Simulation summary

| formula | symmetry | system | theory | average volume per atom [Å^3/atom] |
|---|---|---|---|---|
| AuCu5I6 | P3m1, No. 156 | +2% (11-20) biaxial strain | MACE-MPA-0 (machine-learned potential) | 29.7 |